Calculated properties

## W2Se3S in P-6m2, Se vacancy, site 2g at 0 0 0.19, in the growth that favours it most
r2SCAN+rVV10 with HSE06 band edges results
formation energy with Fermi level at valence band top (charge 0): 2.06 eV
formation energy with Fermi level at valence band top (charge -1): 3.25 eV
formation energy with Fermi level at valence band top (charge -2): 4.40 eV

## Sr2In2O5 in C2/m, #12, La_Sr, Δμ at the growth limit of lowest defect ΔHf
r2SCAN with HSE06 band edges results
formation energy with Fermi level at valence band top (charge +1): -2.25 eV
formation energy with Fermi level at valence band top (charge 0): 0.76 eV

## arsenopyrite-type RuSbS, As_S, Δμ at the growth limit of lowest defect ΔHf
r2SCAN with HSE06 band edges results
formation energy with Fermi level at valence band top (charge 0): 0.81 eV
formation energy with Fermi level at valence band top (charge -1): 0.89 eV

## Na3DyCl6 in P2_1/c, #14, Mg_Na, lattice site 2a (0 0 0), growth environment most favourable for its incorporation
r2SCAN+rVV10 with HSE06 band edges results
remark: further charges may be stable
formation energy with Fermi level at valence band top (charge +1): -4.36 eV
formation energy with Fermi level at valence band top (charge 0): 1.00 eV
formation energy with Fermi level at valence band top (charge -1): 8.00 eV

## CaCuSb in P6_3/mmc, #194, Sb_i, Δμ at the growth limit of lowest defect ΔHf
r2SCAN with HSE06 band edges results
remark: further charges may be stable
formation energy with Fermi level at valence band top (charge 0): 2.04 eV
formation energy with Fermi level at valence band top (charge -1): 2.05 eV
formation energy with Fermi level at valence band top (charge -2): 2.42 eV
formation energy with Fermi level at valence band top (charge -3): 2.98 eV

## Y2Te3 in R-3m, Y vacancy, in the growth that favours it most
r2SCAN+rVV10 with HSE06 band edges results
remark: further charges may be stable
formation energy with Fermi level at valence band top (charge +3): 2.44 eV
formation energy with Fermi level at valence band top (charge +2): 1.89 eV
formation energy with Fermi level at valence band top (charge +1): 1.65 eV
formation energy with Fermi level at valence band top (charge 0): 2.67 eV
formation energy with Fermi level at valence band top (charge -1): 2.93 eV
formation energy with Fermi level at valence band top (charge -2): 3.51 eV

## Cs3IO5 in Cmcm, #63, Sr_Cs, 8e site (0.27, 0, 0), in equilibrium with the decomposition products of the host
r2SCAN with HSE06 band edges results
formation energy with Fermi level at valence band top (charge +1): -1.22 eV
formation energy with Fermi level at valence band top (charge 0): 1.56 eV
formation energy with Fermi level at valence band top (charge -1): 4.68 eV

## GaAl3O6 in P-1, Ga vacancy, in the growth that favours it most
r2SCAN with HSE06 band edges results
remark: further charges may be stable
formation energy with Fermi level at valence band top (charge +3): 3.82 eV
formation energy with Fermi level at valence band top (charge +2): 4.04 eV
formation energy with Fermi level at valence band top (charge +1): 5.06 eV
formation energy with Fermi level at valence band top (charge 0): 6.14 eV
formation energy with Fermi level at valence band top (charge -1): 8.01 eV
formation energy with Fermi level at valence band top (charge -2): 10.31 eV